First-principles data

interstitial H near the a-Al2O3/a-InGaZn4O7 interface (1.5 Å into the amorphous Al2O3 from interface 2, bonded to 1 O at charge +1, bonded to 2 Al at charge -1) was studied in r2SCAN (remark: one site in one model; one charge is only metastable; its depth differs with its charge; the same calculation in HSE06 missed its lab check), where its ε(+1/0) − E_VBM, a-InGaZn4O7 equals 4.27 eV and its ε(+1/-1) − E_VBM, a-InGaZn4O7 equals 2.47 eV.